DFT results

r2SCAN+rVV10 predicts that the (100) face of Ga2MgSe4 (I-4, #82) has a semilocal ionisation energy of 6.92 eV and a semilocal electron affinity of 4.32 eV.